{"compound": "underdense amorphous InGaZnO₄ of density 5.53 g/cm³", "system": "O atom (bonded to 1 In, 1 Ga and 2 Zn; 2.87 Å from the defect) at interstitial H (charge -1; as a hydroxyl; nearest metals Zn at 2.3 Å, Zn at 2.4 Å, Ga at 3.0 Å, In at 3.0 Å and Zn at 3.0 Å)", "method": "LAK on r2SCAN geometries", "remark": "such values missed their lab check; a learned potential made the glass; metals trap two of the electrons, and in HSE06 such forms are almost never as stable as charge +1; includes a lasting rearrangement of the glass", "C_Q(¹⁷O) [MHz]": -1.49}